Computed values

r2SCAN predicts that an O vacancy near the interface of amorphous SiO2 on amorphous InGaZnO4 (model 2) (5.5 Å into the amorphous InGaZnO4 from interface 2, at a site bonded to 3 Ga + 1 In) (remark: one site in one model; one charge is only metastable; the glass itself may hold the carrier; not converged with the cell's size; a lower structure may be missing; the same calculation in HSE06 missed its lab check) has a thermodynamic transition level ε(+2/0) relative to the valence band maximum of amorphous InGaZnO₄ of 2.48 eV. TASK gives V_O with added H near the a-Al₂O₃/a-InGaZnO₄ interface (5.1 angstroms inside the Al₂O₃ (amorphous) from interface 2) (remark: one site in one model; one charge is only metastable; the passivant doesn't stay bonded at the defect; includes a wider rearrangement of the stack; its depth differs with its charge; the same calculation in HSE06 missed its lab check) a thermodynamic transition level ε(+3/+2) relative to the valence band maximum of amorphous InGaZnO₄ of 5.26 eV and a thermodynamic transition level ε(+3/+1) relative to the valence band maximum of amorphous InGaZnO₄ of 2.50 eV.